Simulation summary

Crystal; Symmetry; Method; Remark; Formation energy [eV/atom]; expt.
TaNbAu₂; P4/mmm, #123; GGA-PBEsol; -; -0.12; -
ZrMg2Ga; I4/mmm; HSE06 hybrid DFT; -; -0.12; -
HfTaS₃Se; P3m1, #156; HSE06 hybrid DFT; doubtful: it includes the strain energy of another functional's geometry; -1.32; -
BaSb₂B₂O₇; R32, #155; OFR2; doubtful: it includes the strain energy of another functional's geometry; -2.15; -
K₂TiNbO₆; Fm-3m, #225; rSCAN; doubtful: it includes the strain energy of another functional's geometry; -2.66; -
Co₂Sn₃; P-3m1, #164; GGA-PBEsol; -; -0.06; -
InGa₃AlSb₅; R3m, #160; r²SCAN+D3(BJ); -; -0.19; -
Ta₃VN₂; P3m1, #156; AM05; -; -1.04; -
EuBi₂O₄I; P4/mmm, #123; HSE06 hybrid DFT; -; -1.75; -
IrAg7; Fm-3m; GGA-PBEsol; -; 0.17; -
AgGa₃As₂Se₂; P-4m2, #115; optB88-vdW; -; -0.37; -
Zn2Hg2SeS2Te; Pm; WC; doubtful: it includes the strain energy of another functional's geometry; -0.35; -
Ca2ZnSnN; P4/mmm; r2SCAN meta-GGA; -; -0.64; -
Pb₄CdSTe₄; R-3m, #166; HSE06 hybrid DFT; -; -0.46; -
W2Cr3Si; Amm2; MS1; -; 0.07; -
CsScSe2; R3m; GGA-PBEsol; -; -1.60; -
Fe₄Co₅; I4/mmm, #139; r2SCAN meta-GGA; doubtful: it relaxed to a cell whose proportions differ from the given one's by over 8%; -0.03; -
RbK₃Zn₂Se₄; Cm, #8; r²SCAN+D3(BJ); -; -1.23; -
InGa₃NSb₃; P3m1, #156; PET-MAD-S 1.6 (machine-learned potential); -; 0.10; -
Rb₂NbSeBr₃Cl₂; Fmm2, #42; DFT-LDA; -; -1.59; -
Cd₄STe₃; I-42m, #121; HSE06 hybrid DFT; -; -0.63; -
LiGaF₄; Cmmm, #65; r2SCAN meta-GGA; -; -3.02; -
InAl₂GaP₂Sb₂; Pm, #6; HSE06 hybrid DFT; -; -0.36; -
Cu₂In; R3m, #160; GGA-PBEsol; -; 0.23; Cu2In (η, P63/mmc): formation enthalpy -24 kJ/mol
TiIr₅P; P4/mmm, #123; PET-OMat-S (machine-learned potential); -; -0.54; -
ScAu₂AgGa₂; P-3m1, #164; HSE06 hybrid DFT; doubtful: it includes the strain energy of another functional's geometry; -0.47; -
V₂MoRe; F-43m, #216; vdW-DF-cx; doubtful: it includes the strain energy of another functional's geometry; -0.24; -
Sc₂InSe; R3m, #160; HSE06 hybrid DFT; -; -1.07; -
antiperovskite Sc3InN; Pm-3m; GGA-PBEsol; -; -1.23; -
Sr₂SnPbO₆; Cm, #8; GGA-PBEsol; -; -1.98; -
Sr4MgTe5; R-3m; PET-OMAD-S (machine-learned potential); -; -1.54; -
TiHfMoSi₆; P2, #3; HSE06 hybrid DFT; doubtful: it includes the strain energy of another functional's geometry; -0.52; -